Simulation summary

Within r2SCAN+rVV10, Fr2Nd2MgCdPo6 (space group Amm2, #38) is found to have a shear elastic modulus of 12 GPa and a modulus of elasticity of 30 GPa.